Within DFT-r2SCAN, Sn substituting for Al in Mo3Al (Pm-3n) is found to have a partial charge on tin from Bader analysis of -0.34 e, a Sn site moment, m(Sn) of 0 Bohr magnetons, a trace of the relaxation volume tensor of 5.9 Å³ and a minimum Sn-Mo distance of 2.82 Å. Within rev-vdW-DF2, the elementary step MeCpH* → (MeCp)* + H* on Ir(100) (MeCpH: 1-methylcyclopentadiene) (remark: not checked against measurements) is found to have a ΔE of reaction with adsorbates at infinite separation of -0.72 eV.